Computed values

MgBeSi2As4 [I-4] | AMSET without the carriers' screening of phonons (r2SCAN's bands fitted to HSE06's, with spin-orbit coupling) | POP share of the total hole scattering rate at 900 K (pure crystal): 84 % | p-type power factor anisotropy at 900 K (AMSET, best-axis peak over worst-axis value at the same doping): 1.0 | (S²σ)_max for hole doping along the highest-PF axis (AMSET, T = 900 K): 40.1 μW/(cm K²) | AMSET electrical conductivity at 900 K for a hole concentration of 10¹⁹ cm⁻³: 47 S/cm | hole mobility at p = 10¹⁹ cm⁻³ and 900 K (AMSET): 29 cm2/V·s
Sn2Ba3 [P4_32_12, #96] | AMSET without the carriers' screening of phonons (r2SCAN's bands fitted to HSE06's, with spin-orbit coupling) | POP share of the total hole scattering rate at 900 K (pure crystal): 87 % | p-type power factor anisotropy at 900 K (AMSET, best-axis peak over worst-axis value at the same doping): 2.5 | (S²σ)_max for hole doping along the highest-PF axis (AMSET, T = 900 K): 6.5 μW/(cm K²) | AMSET electrical conductivity at 900 K for a hole concentration of 10¹⁹ cm⁻³: 6 S/cm | hole mobility at p = 10¹⁹ cm⁻³ and 900 K (AMSET): 2 cm2/V·s
hexagonal antiperovskite Ba3SbN [P63/mmc] | AMSET without the carriers' screening of phonons (r2SCAN's bands fitted to HSE06's, with spin-orbit coupling) | POP share of the total hole scattering rate at 900 K (pure crystal): 98 % | p-type power factor anisotropy at 900 K (AMSET, best-axis peak over worst-axis value at the same doping): 1.5 | (S²σ)_max for hole doping along the highest-PF axis (AMSET, T = 900 K): 4.8 μW/(cm K²) | AMSET electrical conductivity at 900 K for a hole concentration of 10¹⁹ cm⁻³: 16 S/cm | hole mobility at p = 10¹⁹ cm⁻³ and 900 K (AMSET): 10 cm2/V·s
HgMgSeS [P3m1, #156] | AMSET without the carriers' screening of phonons (r2SCAN's bands fitted to HSE06's, with spin-orbit coupling) | POP share of the total hole scattering rate at 900 K (pure crystal): 96 % | p-type power factor anisotropy at 900 K (AMSET, best-axis peak over worst-axis value at the same doping): 2.4 | (S²σ)_max for hole doping along the highest-PF axis (AMSET, T = 900 K): 11.1 μW/(cm K²) | AMSET electrical conductivity at 900 K for a hole concentration of 10¹⁹ cm⁻³: 4 S/cm | hole mobility at p = 10¹⁹ cm⁻³ and 900 K (AMSET): 2 cm2/V·s
Sr3As4 [Fdd2, #43] | AMSET without the carriers' screening of phonons (r2SCAN's bands fitted to HSE06's, with spin-orbit coupling) | POP share of the total hole scattering rate at 900 K (pure crystal): 95 % | p-type power factor anisotropy at 900 K (AMSET, best-axis peak over worst-axis value at the same doping): 4.2 | (S²σ)_max for hole doping along the highest-PF axis (AMSET, T = 900 K): 9.5 μW/(cm K²) | AMSET electrical conductivity at 900 K for a hole concentration of 10¹⁹ cm⁻³: 4 S/cm | hole mobility at p = 10¹⁹ cm⁻³ and 900 K (AMSET): 2 cm2/V·s
Mg2AsN3 [Cmc21] | AMSET without the carriers' screening of phonons (r2SCAN's bands fitted to HSE06's, with spin-orbit coupling) | POP share of the total hole scattering rate at 900 K (pure crystal): 79 % | p-type power factor anisotropy at 900 K (AMSET, best-axis peak over worst-axis value at the same doping): 2.7 | (S²σ)_max for hole doping along the highest-PF axis (AMSET, T = 900 K): 12.5 μW/(cm K²) | AMSET electrical conductivity at 900 K for a hole concentration of 10¹⁹ cm⁻³: 3 S/cm | hole mobility at p = 10¹⁹ cm⁻³ and 900 K (AMSET): 2 cm2/V·s
CdMg2Se3 [Cc, #9] | AMSET without the carriers' screening of phonons (r2SCAN's bands fitted to HSE06's, with spin-orbit coupling) | POP share of the total hole scattering rate at 900 K (pure crystal): 92 % | p-type power factor anisotropy at 900 K (AMSET, best-axis peak over worst-axis value at the same doping): 1.5 | (S²σ)_max for hole doping along the highest-PF axis (AMSET, T = 900 K): 6.7 μW/(cm K²) | AMSET electrical conductivity at 900 K for a hole concentration of 10¹⁹ cm⁻³: 4 S/cm | hole mobility at p = 10¹⁹ cm⁻³ and 900 K (AMSET): 2 cm2/V·s
NaCl-type BaTe | AMSET without the carriers' screening of phonons (r2SCAN's bands fitted to HSE06's, with spin-orbit coupling) | POP share of the total hole scattering rate at 900 K (pure crystal): 97 % | p-type power factor anisotropy at 900 K (AMSET, best-axis peak over worst-axis value at the same doping): 1.0 | (S²σ)_max for hole doping along the highest-PF axis (AMSET, T = 900 K): 7.0 μW/(cm K²) | AMSET electrical conductivity at 900 K for a hole concentration of 10¹⁹ cm⁻³: 8 S/cm | hole mobility at p = 10¹⁹ cm⁻³ and 900 K (AMSET): 5 cm2/V·s
BaMg2Sb2 [P-3m1] | AMSET without the carriers' screening of phonons (r2SCAN's bands fitted to HSE06's, with spin-orbit coupling) | POP share of the total hole scattering rate at 900 K (pure crystal): 95 % | p-type power factor anisotropy at 900 K (AMSET, best-axis peak over worst-axis value at the same doping): 1.1 | (S²σ)_max for hole doping along the highest-PF axis (AMSET, T = 900 K): 12.1 μW/(cm K²) | AMSET electrical conductivity at 900 K for a hole concentration of 10¹⁹ cm⁻³: 27 S/cm | hole mobility at p = 10¹⁹ cm⁻³ and 900 K (AMSET): 17 cm2/V·s
ZnMg2Te3 [Cc, #9] | AMSET without the carriers' screening of phonons (r2SCAN's bands fitted to HSE06's, with spin-orbit coupling) | POP share of the total hole scattering rate at 900 K (pure crystal): 92 % | p-type power factor anisotropy at 900 K (AMSET, best-axis peak over worst-axis value at the same doping): 1.1 | (S²σ)_max for hole doping along the highest-PF axis (AMSET, T = 900 K): 11.3 μW/(cm K²) | AMSET electrical conductivity at 900 K for a hole concentration of 10¹⁹ cm⁻³: 12 S/cm | hole mobility at p = 10¹⁹ cm⁻³ and 900 K (AMSET): 7 cm2/V·s
chalcopyrite SnZnP2 | AMSET without the carriers' screening of phonons (r2SCAN's bands fitted to HSE06's, with spin-orbit coupling) | POP share of the total hole scattering rate at 900 K (pure crystal): 83 % | p-type power factor anisotropy at 900 K (AMSET, best-axis peak over worst-axis value at the same doping): 1.0 | (S²σ)_max for hole doping along the highest-PF axis (AMSET, T = 900 K): 67.7 μW/(cm K²) | AMSET electrical conductivity at 900 K for a hole concentration of 10¹⁹ cm⁻³: 66 S/cm | hole mobility at p = 10¹⁹ cm⁻³ and 900 K (AMSET): 41 cm2/V·s
PbGeO3 [R-3, #148] | AMSET without the carriers' screening of phonons (r2SCAN's bands fitted to HSE06's, with spin-orbit coupling) | POP share of the total hole scattering rate at 900 K (pure crystal): 98 % | p-type power factor anisotropy at 900 K (AMSET, best-axis peak over worst-axis value at the same doping): 1.5 | (S²σ)_max for hole doping along the highest-PF axis (AMSET, T = 900 K): 7.3 μW/(cm K²) | AMSET electrical conductivity at 900 K for a hole concentration of 10¹⁹ cm⁻³: 6 S/cm | hole mobility at p = 10¹⁹ cm⁻³ and 900 K (AMSET): 4 cm2/V·s
In3GaN4 [Cm] | AMSET without the carriers' screening of phonons (r2SCAN's bands fitted to HSE06's, with spin-orbit coupling) | POP share of the total hole scattering rate at 900 K (pure crystal): 93 % | p-type power factor anisotropy at 900 K (AMSET, best-axis peak over worst-axis value at the same doping): 1.2 | (S²σ)_max for hole doping along the highest-PF axis (AMSET, T = 900 K): 25.0 μW/(cm K²) | AMSET electrical conductivity at 900 K for a hole concentration of 10¹⁹ cm⁻³: 9 S/cm | hole mobility at p = 10¹⁹ cm⁻³ and 900 K (AMSET): 5 cm2/V·s
beta-PbTeO3 | AMSET without the carriers' screening of phonons (r2SCAN's bands fitted to HSE06's, with spin-orbit coupling) | POP share of the total hole scattering rate at 900 K (pure crystal): 97 % | p-type power factor anisotropy at 900 K (AMSET, best-axis peak over worst-axis value at the same doping): 4.4 | (S²σ)_max for hole doping along the highest-PF axis (AMSET, T = 900 K): 3.3 μW/(cm K²) | AMSET electrical conductivity at 900 K for a hole concentration of 10¹⁹ cm⁻³: 1 S/cm | hole mobility at p = 10¹⁹ cm⁻³ and 900 K (AMSET): 0.0 cm2/V·s
HgLa2S4 [C2/m, #12] | AMSET without the carriers' screening of phonons (r2SCAN's bands fitted to HSE06's, with spin-orbit coupling) | POP share of the total hole scattering rate at 900 K (pure crystal): 93 % | p-type power factor anisotropy at 900 K (AMSET, best-axis peak over worst-axis value at the same doping): 2.7 | (S²σ)_max for hole doping along the highest-PF axis (AMSET, T = 900 K): 2.2 μW/(cm K²) | AMSET electrical conductivity at 900 K for a hole concentration of 10¹⁹ cm⁻³: 1 S/cm | hole mobility at p = 10¹⁹ cm⁻³ and 900 K (AMSET): 0.0 cm2/V·s
Si2BP [I-42d, #122] | AMSET without the carriers' screening of phonons (r2SCAN's bands fitted to HSE06's, with spin-orbit coupling) | POP share of the total hole scattering rate at 900 K (pure crystal): 76 % | p-type power factor anisotropy at 900 K (AMSET, best-axis peak over worst-axis value at the same doping): 1.0 | (S²σ)_max for hole doping along the highest-PF axis (AMSET, T = 900 K): 94.9 μW/(cm K²) | AMSET electrical conductivity at 900 K for a hole concentration of 10¹⁹ cm⁻³: 106 S/cm | hole mobility at p = 10¹⁹ cm⁻³ and 900 K (AMSET): 66 cm2/V·s
AlGa3N4 [Pm, #6] | AMSET without the carriers' screening of phonons (r2SCAN's bands fitted to HSE06's, with spin-orbit coupling) | POP share of the total hole scattering rate at 900 K (pure crystal): 94 % | p-type power factor anisotropy at 900 K (AMSET, best-axis peak over worst-axis value at the same doping): 1.1 | (S²σ)_max for hole doping along the highest-PF axis (AMSET, T = 900 K): 15.2 μW/(cm K²) | AMSET electrical conductivity at 900 K for a hole concentration of 10¹⁹ cm⁻³: 6 S/cm | hole mobility at p = 10¹⁹ cm⁻³ and 900 K (AMSET): 4 cm2/V·s
MgZnTe2 [P-4m2] | AMSET without the carriers' screening of phonons (r2SCAN's bands fitted to HSE06's, with spin-orbit coupling) | POP share of the total hole scattering rate at 900 K (pure crystal): 91 % | p-type power factor anisotropy at 900 K (AMSET, best-axis peak over worst-axis value at the same doping): 1.2 | (S²σ)_max for hole doping along the highest-PF axis (AMSET, T = 900 K): 14.6 μW/(cm K²) | AMSET electrical conductivity at 900 K for a hole concentration of 10¹⁹ cm⁻³: 15 S/cm | hole mobility at p = 10¹⁹ cm⁻³ and 900 K (AMSET): 9 cm2/V·s
Sn2P2Se6 [P2_1/c, #14] | AMSET without the carriers' screening of phonons (r2SCAN's bands fitted to HSE06's, with spin-orbit coupling) | POP share of the total hole scattering rate at 900 K (pure crystal): 95 % | p-type power factor anisotropy at 900 K (AMSET, best-axis peak over worst-axis value at the same doping): 1.9 | (S²σ)_max for hole doping along the highest-PF axis (AMSET, T = 900 K): 3.9 μW/(cm K²) | AMSET electrical conductivity at 900 K for a hole concentration of 10¹⁹ cm⁻³: 3 S/cm | hole mobility at p = 10¹⁹ cm⁻³ and 900 K (AMSET): 2 cm2/V·s
ZnLaCsTe3 [Cmcm, #63] | AMSET without the carriers' screening of phonons (r2SCAN's bands fitted to HSE06's, with spin-orbit coupling) | POP share of the total hole scattering rate at 900 K (pure crystal): 98 % | p-type power factor anisotropy at 900 K (AMSET, best-axis peak over worst-axis value at the same doping): 6.7 | (S²σ)_max for hole doping along the highest-PF axis (AMSET, T = 900 K): 6.9 μW/(cm K²) | AMSET electrical conductivity at 900 K for a hole concentration of 10¹⁹ cm⁻³: 4 S/cm | hole mobility at p = 10¹⁹ cm⁻³ and 900 K (AMSET): 2 cm2/V·s
3R-ZrCl2 | AMSET without the carriers' screening of phonons (r2SCAN's bands fitted to HSE06's, with spin-orbit coupling) | POP share of the total hole scattering rate at 900 K (pure crystal): 84 % | p-type power factor anisotropy at 900 K (AMSET, best-axis peak over worst-axis value at the same doping): 68.7 | (S²σ)_max for hole doping along the highest-PF axis (AMSET, T = 900 K): 75.7 μW/(cm K²) | AMSET electrical conductivity at 900 K for a hole concentration of 10¹⁹ cm⁻³: 66 S/cm | hole mobility at p = 10¹⁹ cm⁻³ and 900 K (AMSET): 41 cm2/V·s
Ba9Nb2OCN10 [P-1, #2] | AMSET without the carriers' screening of phonons (r2SCAN's bands fitted to HSE06's, with spin-orbit coupling) | POP share of the total hole scattering rate at 900 K (pure crystal): 82 % | p-type power factor anisotropy at 900 K (AMSET, best-axis peak over worst-axis value at the same doping): 1.2 | (S²σ)_max for hole doping along the highest-PF axis (AMSET, T = 900 K): 0.3 μW/(cm K²) | AMSET electrical conductivity at 900 K for a hole concentration of 10¹⁹ cm⁻³: 0.00 S/cm | hole mobility at p = 10¹⁹ cm⁻³ and 900 K (AMSET): 0.0 cm2/V·s
PdCa4O6 [R-3c, #167] | AMSET without the carriers' screening of phonons (r2SCAN's bands fitted to HSE06's, with spin-orbit coupling) | POP share of the total hole scattering rate at 900 K (pure crystal): 98 % | p-type power factor anisotropy at 900 K (AMSET, best-axis peak over worst-axis value at the same doping): 1.2 | (S²σ)_max for hole doping along the highest-PF axis (AMSET, T = 900 K): 1.6 μW/(cm K²) | AMSET electrical conductivity at 900 K for a hole concentration of 10¹⁹ cm⁻³: 0.00 S/cm | hole mobility at p = 10¹⁹ cm⁻³ and 900 K (AMSET): 0.0 cm2/V·s
BiSe2 [C2/m, #12] | AMSET without the carriers' screening of phonons (r2SCAN's bands fitted to HSE06's, with spin-orbit coupling) | POP share of the total hole scattering rate at 900 K (pure crystal): 94 % | p-type power factor anisotropy at 900 K (AMSET, best-axis peak over worst-axis value at the same doping): 10.2 | (S²σ)_max for hole doping along the highest-PF axis (AMSET, T = 900 K): 28.7 μW/(cm K²) | AMSET electrical conductivity at 900 K for a hole concentration of 10¹⁹ cm⁻³: 27 S/cm | hole mobility at p = 10¹⁹ cm⁻³ and 900 K (AMSET): 16 cm2/V·s
Al2TeS2 [I41md] | AMSET without the carriers' screening of phonons (r2SCAN's bands fitted to HSE06's, with spin-orbit coupling) | POP share of the total hole scattering rate at 900 K (pure crystal): 89 % | p-type power factor anisotropy at 900 K (AMSET, best-axis peak over worst-axis value at the same doping): 2.0 | (S²σ)_max for hole doping along the highest-PF axis (AMSET, T = 900 K): 3.3 μW/(cm K²) | AMSET electrical conductivity at 900 K for a hole concentration of 10¹⁹ cm⁻³: 1 S/cm | hole mobility at p = 10¹⁹ cm⁻³ and 900 K (AMSET): 1 cm2/V·s
ZnCdTe2 [I-42d, #122] | AMSET without the carriers' screening of phonons (r2SCAN's bands fitted to HSE06's, with spin-orbit coupling) | POP share of the total hole scattering rate at 900 K (pure crystal): 93 % | p-type power factor anisotropy at 900 K (AMSET, best-axis peak over worst-axis value at the same doping): 1.0 | (S²σ)_max for hole doping along the highest-PF axis (AMSET, T = 900 K): 15.8 μW/(cm K²) | AMSET electrical conductivity at 900 K for a hole concentration of 10¹⁹ cm⁻³: 26 S/cm | hole mobility at p = 10¹⁹ cm⁻³ and 900 K (AMSET): 16 cm2/V·s
HgMgSi2P4 [I-4, #82] | AMSET without the carriers' screening of phonons (r2SCAN's bands fitted to HSE06's, with spin-orbit coupling) | POP share of the total hole scattering rate at 900 K (pure crystal): 87 % | p-type power factor anisotropy at 900 K (AMSET, best-axis peak over worst-axis value at the same doping): 1.2 | (S²σ)_max for hole doping along the highest-PF axis (AMSET, T = 900 K): 30.1 μW/(cm K²) | AMSET electrical conductivity at 900 K for a hole concentration of 10¹⁹ cm⁻³: 10 S/cm | hole mobility at p = 10¹⁹ cm⁻³ and 900 K (AMSET): 7 cm2/V·s
In2Zn3Te6 [R3, #146] | AMSET without the carriers' screening of phonons (r2SCAN's bands fitted to HSE06's, with spin-orbit coupling) | POP share of the total hole scattering rate at 900 K (pure crystal): 93 % | p-type power factor anisotropy at 900 K (AMSET, best-axis peak over worst-axis value at the same doping): 1.2 | (S²σ)_max for hole doping along the highest-PF axis (AMSET, T = 900 K): 15.3 μW/(cm K²) | AMSET electrical conductivity at 900 K for a hole concentration of 10¹⁹ cm⁻³: 23 S/cm | hole mobility at p = 10¹⁹ cm⁻³ and 900 K (AMSET): 14 cm2/V·s
MgCd2Se2S [Cmc21] | AMSET without the carriers' screening of phonons (r2SCAN's bands fitted to HSE06's, with spin-orbit coupling) | POP share of the total hole scattering rate at 900 K (pure crystal): 95 % | p-type power factor anisotropy at 900 K (AMSET, best-axis peak over worst-axis value at the same doping): 3.1 | (S²σ)_max for hole doping along the highest-PF axis (AMSET, T = 900 K): 9.7 μW/(cm K²) | AMSET electrical conductivity at 900 K for a hole concentration of 10¹⁹ cm⁻³: 4 S/cm | hole mobility at p = 10¹⁹ cm⁻³ and 900 K (AMSET): 2 cm2/V·s
SrAgTeF [P4/nmm] | AMSET without the carriers' screening of phonons (r2SCAN's bands fitted to HSE06's, with spin-orbit coupling) | POP share of the total hole scattering rate at 900 K (pure crystal): 98 % | p-type power factor anisotropy at 900 K (AMSET, best-axis peak over worst-axis value at the same doping): 54.6 | (S²σ)_max for hole doping along the highest-PF axis (AMSET, T = 900 K): 8.0 μW/(cm K²) | AMSET electrical conductivity at 900 K for a hole concentration of 10¹⁹ cm⁻³: 6 S/cm | hole mobility at p = 10¹⁹ cm⁻³ and 900 K (AMSET): 4 cm2/V·s
CdCN2 [R-3m, #166] | AMSET without the carriers' screening of phonons (r2SCAN's bands fitted to HSE06's, with spin-orbit coupling) | POP share of the total hole scattering rate at 900 K (pure crystal): 97 % | p-type power factor anisotropy at 900 K (AMSET, best-axis peak over worst-axis value at the same doping): 1.8 | (S²σ)_max for hole doping along the highest-PF axis (AMSET, T = 900 K): 22.3 μW/(cm K²) | AMSET electrical conductivity at 900 K for a hole concentration of 10¹⁹ cm⁻³: 3 S/cm | hole mobility at p = 10¹⁹ cm⁻³ and 900 K (AMSET): 2 cm2/V·s